zinc orthotellurate [#148], wavelength: 193, thickness: 1200, diameter: 40, bias: 3, gap: HSE06, bands: semilocal
functional: a photodiode's simulation (drift-diffusion, with HSE06's gap and AMSET on r2SCAN's bands)
quantum efficiency at 193 nm: 100 %
saturation current density: 1556.5 A/cm²

HfW2O8 [C2/m], wavelength: 193, thickness: 1200, diameter: 40, bias: 3, gap: HSE06, bands: semilocal
functional: a photodiode's simulation (drift-diffusion, with HSE06's gap and AMSET on r2SCAN's bands)
remark: relaxed again to a c axis 8% shorter than its try's
quantum efficiency at 193 nm: 100 %